## Cs$_{2}$CaTe$_{2}$ (Ibam, no. 72)
r2SCAN+rVV10 results
absolute value of the nuclear quadrupole coupling constant of calcium: 1.40 MHz
max. NQR freq. (Ca): 0.298 MHz
tellurium electric field gradient (V$_{zz}$): 1.35 ×10²¹ V/m²
EFG asymmetry (Te): 0.46

## La$_{6}$CoBi$_{2}$ (Amm2, no. 38)
r2SCAN+rVV10 results
absolute value of the nuclear quadrupole coupling constant of bismuth: 56.3 MHz
max. NQR freq. (Bi): 8.81 MHz

## GaGeBr5 (Cc)
r2SCAN+rVV10 results
absolute value of the nuclear quadrupole coupling constant of germanium: 89.4 MHz
max. NQR freq. (Ge): 14.9 MHz

## Sr$_{2}$LaRh$_{9}$ (R$\bar{3}$m, no. 166)
r2SCAN results
absolute value of the nuclear quadrupole coupling constant of lanthanum: 48.2 MHz
max. NQR freq. (La): 10.3 MHz